According to r2SCAN+rVV10, monoclinic Cu1 Ga3 Hf2 [Cm, monoclinic] has a ΔH$_f$ of -0.5 eV per atom.
According to DFT (r2SCAN), cubic N4 Sc1 Zr3 [Pm$\bar{3}$m, cubic] has an elongation of the equilibrium morphology of 1, a flatness of the equilibrium crystal shape of 1, a proportion of the equilibrium particle surface occupied by the dominant facet type of 100 %, a ⟨γ⟩_Wulff of 1.542 J/m2, a formation energy of a 5 nm nanoparticle of -1.854 eV per atom and an ECS sphericity of 0.81.
At the r2SCAN+U level, monoclinic Al1 Fe1 O5 P1 [P2$_1$/c, monoclinic] (gap: HSE06, wavelength: 589, thickness: 500) shows a theoretical Kane energy parameter of the lowest vertical band-to-band transition of 0.01 eV.
At the hybrid DFT (HSE06) level, orthorhombic Cr1 Mg2 N3 [Cmc2$_1$, orthorhombic] shows a theoretical VBM–CBM gap of 1.7 eV.
At the r2SCAN+rVV10 level, monoclinic Nb1 Sn1 Te6 [C2/m, monoclinic] shows a ΔH$_f$ of -0.3 eV per atom.
At the r2SCAN+rVV10 level, the (10$\bar{2}$) surface plane of monoclinic Se3 Ta1 [P2$_1$/m, monoclinic] shows an E$_{surf}$ of 0.3 J/m2.
According to r2SCAN+rVV10, Rb2AgNbTe4 [Fddd] has a ρ of 4.88 g/cm³, a decomposition energy ΔE$_d$ (compound minus competing phases) of -12 meV/atom and a crystal binding energy relative to isolated atoms of 3.45 eV per atom.
At the hybrid DFT (HSE06) level, hexagonal P3 Tb1 Zn3 [P6$_3$/mmc, hexagonal] (remark: 4f levels left out) shows a theoretical VBM–CBM gap of 0.7 eV.
At the r2SCAN+rVV10 level, CrTeBr [Pmmn] shows an atomic volume of 26 Å3/atom.
According to DFT (r2SCAN), tetragonal Be1 Ru4 Si3 [I4/mmm, tetragonal] has a net magnetic moment μ of 0.0 μ_B/atom.
According to DFT (r2SCAN), monoclinic As2 O7 Sr2 [C2/m, monoclinic] has a net magnetic moment μ of 0.0 μ_B/atom.
According to DFT (r2SCAN), the (112) surface plane of orthorhombic Ni3 Rh3 Ti2 [Pmmm, orthorhombic] (remark: on (112), O next to Ni and Ti, H to Rh and Ti) has an adsorption energy ΔE$_{ads}$ of H$_2$O dissociated into neighboring fragments, calculated with r2SCAN of -2.29 eV.
According to hybrid DFT (HSE06), rhombohedral Dy1 S2 Tl1 [R$\bar{3}$m, rhombohedral] (remark: 4f levels left out) has a theoretical VBM–CBM gap of 2.0 eV.
According to DFT (r2SCAN), triclinic Ca4 Ge4 O20 Ti3 Zr1 [P$\bar{1}$, triclinic] has a B$_0$ of 116 GPa.
According to hybrid DFT (HSE06), cubic Ca1 H6 Ir1 Na1 [F$\bar{4}$3m, cubic] has a theoretical min. direct gap of 4.84 eV.
At the DFT (r2SCAN) level, rhombohedral Cr8 F48 Fe1 Mo7 [R$\bar{3}$, rhombohedral] shows a B$_0$ of 31 GPa.
At the r2SCAN+U+rVV10 level, cubic Ca6 Mo1 O8 [Fm$\bar{3}$m, cubic] shows a net magnetic moment μ of 0.0 μ_B/atom.
According to DFT (r2SCAN), cubic Ga1 Ni2 Zn1 [Fm$\bar{3}$m, cubic] has an E$_{form}$ of the lowest-energy stoichiometric antisite pair of 0.11 eV.
At the DFT (r2SCAN) level, tetragonal Te4 Zr5 [I4/m, tetragonal] shows a ρ of 7.01 g/cm³, a decomposition energy ΔE$_d$ (compound minus competing phases) of -20 meV/atom, a crystal binding energy relative to isolated atoms of 5.12 eV per atom and a density of states at the Fermi level of 0.63 per eV per atom.
At the ensemble Monte Carlo (on r2SCAN's valleys corrected by HSE06) level, monoclinic S2 Se1 Zn3 [Cc, monoclinic] (bands: hse06, direction: fastest, kelvin: 300, field: 100, length: 50) shows an average electron velocity over the first 50 nm at 100 kV/cm of 2.49 10⁷ cm/s and an electron mobility parallel to the electric field (Monte Carlo) of 600 cm² V⁻¹ s⁻¹.
According to r2SCAN+rVV10, a neutral niobium-site vacancy in cubic Bi1 In1 Nb6 [Pm$\bar{3}$, cubic] has a vacancy-induced Δμ$_{tot}$ of 0.00 μB.
According to DFT (r2SCAN), V5Si3N [P63/mcm] has a net magnetic moment μ of 0.0 μ_B/atom.
At the DFT (r2SCAN) level, AgCuHgSnSe4 [I-4] shows an atomic volume of 26 Å3/atom.
At the DFT (r2SCAN) level, the (100) surface plane of orthorhombic NaTaO$_3$ [Pnma, orthorhombic] shows an E$_{surf}$ of 1.3 J/m2.